First-principles data

Crystal, Space group, Functional, Real permittivity ε′ at 633 nm, Absorptive part ε_2 of the complex permittivity for 633 nm light
Zr3GeP, Cmcm, r2SCAN, 1.0, 19
La2Pt5Zn3, Ibam, r2SCAN, 0.15, 21
La3Ni2Pd2Si4, Immm, r2SCAN, -1.2, 11
LaIrSb, I41md, r2SCAN+rVV10, 2.3, 19
Sc2RuIn2, I4/mmm, r2SCAN, -9.9, 33
CaCu, Pnma, r2SCAN, -10, 10
Y6BiS4, Cmcm, r2SCAN, -4.7, 8.4
NdCu4Ag, F-43m, r2SCAN, -4.1, 20
Rb4NaMg3F12, Im-3m, r2SCAN, 1.8, 0.04
LiPaIr, P4/nmm, r2SCAN, 7.9, 13
Y4Ni2InGe4, C2/m, r2SCAN, 5.0, 21
VW5Mo2, I4/mmm, r2SCAN, -1.3, 25
SrRuGa2, R-3m, r2SCAN, -10, 13
Ta6VOs, I4/mmm, r2SCAN, -0.63, 21
Nb3Bi, Pm-3n, r2SCAN, 6.7, 30
Rb2PuTa2O7, I4/mmm, r2SCAN+U, 3.0, 0.42